In experiments on I2Pt (phase not stated), the formation enthalpy is -16.7 kJ/mol (298 K). Within PET-OMat-S (machine-learned potential), β-I2Pt is found to have a formation energy of -0.30 eV per atom. Within DFT (PBE), Mg2O3Zn (Immm, #71) is found to have a formation energy of -2.22 eV per atom. As3InK6 (P21/m, #11) was studied in r2SCAN+D3(BJ)-ATM (remark: doubtful: it includes the strain energy of another functional's geometry), where its formation energy equals -0.57 eV per atom. Within revPBE+D3(BJ), AsAu3S3 (R3c, #161) (remark: doubtful: it includes the strain energy of another functional's geometry) is found to have a formation energy of -0.12 eV per atom. AsIn3P2 (I-4m2, #119) was studied in MACE-MPA-0 (machine-learned potential), where its formation energy equals -0.24 eV per atom. Mn3VAl2B4 (Cm) was studied in DFT (PBEsol), where its formation energy equals -0.57 eV per atom. AuGe2SbTe5 (P3m1, #156) was studied in DFT-LDA (remark: doubtful: it includes the strain energy of another functional's geometry), where its formation energy equals -0.02 eV per atom. BaZn2 (Imma, #74) was studied in DFT (PBE), where its formation energy equals -0.18 eV per atom. SnCdTe2 (R-3m) was studied in optB88-vdW (remark: doubtful: it includes the strain energy of another functional's geometry), where its formation energy equals -0.29 eV per atom. A sheet of BiSbTe3 was studied in r2SCAN meta-GGA (remark: doubtful: it includes the strain energy of another functional's geometry), where its formation energy equals -0.19 eV per atom. cubic spinel In2O4Zn was studied in DFT-LDA (remark: doubtful: it includes the strain energy of another functional's geometry), where its formation energy equals -1.77 eV per atom. In4AlGaAs6 (Cm) was studied in DFT-LDA (remark: doubtful: it includes the strain energy of another functional's geometry), where its formation energy equals -0.26 eV per atom. Within DFT (PBE), Tl3Al3P3SbAs2 (P31m) (remark: doubtful: it includes the strain energy of another functional's geometry) is found to have a formation energy of -0.10 eV per atom. Within DFT (PBE), LaYAl6 (P-6m2) is found to have a formation energy of -0.44 eV per atom. FTeY (P4/nmm, #129) was studied in LAK (remark: doubtful: it includes the strain energy of another functional's geometry), where its formation energy equals -2.77 eV per atom. C3NbZr2 (Immm, #71) was studied in DFT (PBE), where its formation energy equals -0.84 eV per atom.